Calculated properties

[HSE06 (relaxed in HSE06)] one added water molecule (whole or as two hydroxyls) in amorphous InGaZnO4, at a site beside a void where it rests at charge 0 as two hydroxyls, with O bonded to Zn at 2.01 Å, Zn at 2.06 Å, In at 2.20 Å, and O bonded to Ga at 2.02 Å, In at 2.12 Å, Fermi level at the conduction band minimum, against water vapour (remark: a learned potential made the glass; not checked against measurements, and a related check on crystals missed; without dispersion; one site in one model): defect formation energy E^f[X^q] for q = 0 = -0.83 eV
[rev-vdW-DF2] adsorbed HCO on Mo(110) with preadsorbed Cl at 5.3 atoms/nm², 1.12 nm² surface supercell (remark: this method missed its lab check on clean surfaces; the layer rearranges into a higher form than its reference, and a lower one may exist): E_form (ref. CH4(g), H2O(g), H2(g)) = 0.63 eV, shift in adsorption energy vs. the clean surface (positive if weaker) = 0.44 eV
[optB88-vdW//rev-vdW-DF2] adsorbed SiCl2F on Si-terminated Mo5Si3(110) (remark: the same calculation in rev-vdW-DF2 missed its lab check): formation energy (gas-phase reference states: HF, SiH4, HCl, H2) = -4.04 eV
[optB88-vdW//rev-vdW-DF2] MoONCl on β-Mo2N(001) with both Mo and N atoms in the terminating layer (remark: the same calculation in rev-vdW-DF2 missed its lab check): energy of formation from Mo(s), HCl(g), NH3(g), H2O(g) and H2(g) = -2.98 eV
[rev-vdW-DF2] Al(N(CH3)2)(iPr-amd) adsorbed on Al/Ni-terminated NiAl(110), iPr-amd: N,N'-diisopropylacetamidinate (remark: this method missed its lab check): ΔE_f [Al(s), CH4(g), NH3(g), H2(g) reference] = 5.05 eV
[HISS] N dopant at the O site of amorphous Ga-Zn-O with cation ratio Ga:Zn = 2:1, O position with first-shell Ga at 1.82, 1.84 Å and Zn at 1.95 Å in the undefected host, E_F at the CB minimum, (1/2)N2 and (1/2)O2 as energy references (remark: a learned potential made the glass; not checked against measurements, and a related check on crystals missed; a single hole may be bound too weakly; one site in one model): defect formation energy E^f[X^q] for q = 0 = 4.68 eV
[HISS] interstitial O in amorphous In-Ga-Zn oxide (In:Ga:Zn = 1:1:4), at a site where it rests at charge 0 as a peroxide ion, with O bonded to Zn at 2.02 Å, Zn at 2.06 Å, In at 2.62 Å, and O bonded to Zn at 2.03 Å, Zn at 2.05 Å, Zn at 2.10 Å, Fermi level at the conduction band minimum, against ½O2 (remark: a learned potential made the glass; not checked against measurements, and a related check on crystals missed; a single hole may be bound too weakly; one site in one model): defect formation energy E^f[X^q] for q = -1 = -0.04 eV
[optB88-vdW//rev-vdW-DF2] CH3N(C)CH2* on W(110) (remark: the same calculation in rev-vdW-DF2 missed its lab check): E_form (ref. CH4(g), NH3(g), H2(g)) = 2.05 eV